First-principles data

* Zr2InN (R3m): SG4 ΔE_f -1.19 eV atom⁻¹